DFT results

indium on the aluminum site near the interface of a-Al2O3 on a-In3GaZn2O8, 4.5 Å into the amorphous Al2O3 from interface 2, at a site bonded to 5 O, Fermi level at the VBM of amorphous In3GaZn2O8, against tetragonal In and fcc Al / DFT-r2SCAN (remark: one site in one model; not checked against measurements) / defect formation energy E_f for q = 0 4.15 eV
beta-Si3N4, Mg–Hf complex (Mg_{Si}–Hf_{Si}), total magnetic moment 0 μB for q = 0 and 1 μB for q = -1 / DFT-HSE06 / (0/−) defect level above the top of the valence band 0.90 eV / (0/−) defect level below the bottom of the conduction band 4.87 eV
zinc-doped SiGe (F-43m) with a dopant concentration of 3.7×10²⁰ atoms/cm³ (1.56% of the germanium replaced), ordered alloy, neutral dopants in a periodic supercell, undoped r2SCAN lattice parameters, without SOC / DFT-r2SCAN (remark: not checked against measurements) / Fermi level depth below the valence band maximum (undoped host, rigid-band approximation, same hole concentration) 0.296 eV / N(E_F) of the undoped host with rigid bands at the same hole concentration 4e+21 per eV per cm³
van der Waals heterostructure of monolayer WSe2 on polar monolayer In2S3 (α-In2Se3 structure), 2×2 on √3×√3 cells, rotated by 30°, the polar layer strained to fit / r2SCAN+rVV10 (remark: not checked against measurements) / magnitude of the electrostatic potential step across a lone α-In2Se3-type In2S3 layer on this lattice 1.663 V
c-BN, Si–Mg complex (Si_{B}–Mg_{B}), minimum-energy configuration at every charge state / DFT-HSE06 (remark: not checked against measurements) / formation energy change ΔE_form of the defect in charge state 0 for a -1.5% hydrostatic change in cell volume 633 meV / formation energy change ΔE_form of the defect in charge state 0 for a +1.5% hydrostatic change in cell volume -618 meV / change in defect formation energy at -2% biaxial strain in the (001) plane, most favorable orientation, charge state 0 1250 meV / change in defect formation energy at +2% biaxial strain in the (001) plane, most favorable orientation, charge state 0 -1322 meV / ΔE_form (-1% strain, uniaxial stress ∥ [110], q = 0, most stable orientation) 300 meV / ΔE_form (+1% strain, uniaxial stress ∥ [110], q = 0, most stable orientation) -355 meV
wurtzite AlN in P63mc, Zr on Al's site next to interstitial H, charge 0, Cs symmetry, local vibrational mode: the 3rd highest of 3 / DFT-r2SCAN / harmonic wavenumber 1282 cm^-1 / harmonic LVM frequency ω after D-for-H substitution at the defect 944 cm^-1
Ru(10-10) with a terrace Cl density of 1.1 per nm², etch step *RuOCl2 + *Cl → RuOCl3(g) (the Ru is an adatom, and takes Cl from the terrace), surface area of 0.92 nm² per cell / r2SCAN+rVV10 (remark: not checked against measurements; its electronic state is in doubt; r2SCAN+rVV10's magnetism here may be an artefact; the open-shell product is less sure) / E_des of the gaseous product 7.85 eV
amorphous In-Ga oxide (In:Ga = 1:2), Ga atom (bonded to 4 O; to 5 O without the defect; 2.19 Å from the defect) at an O vacancy (charge +2; the missing O was bonded to 1 In and 2 Ga; nearest metals In at 2.1 Å, Ga at 2.2 Å, Ga at 2.4 Å, Ga at 3.0 Å and Ga at 3.7 Å) / LAK on r2SCAN geometries (remark: such values missed their lab check; a learned potential made the glass; includes a lasting rearrangement of the glass) / ⁷¹Ga quadrupole coupling C_Q (eQV_zz/h) 25.7 MHz